DFT results

diffusion of Al along the (10-13)[1-210] symmetric tilt GB in hcp Ru / DFT (PBEsol) (remark: the same calculation in r2SCAN missed its lab check) / diffusion barrier of the Al_RuV_Ru pair along [1-210] 1.21 eV / diffusion barrier of the Al_RuV_Ru pair along [30-3-2] 2.95 eV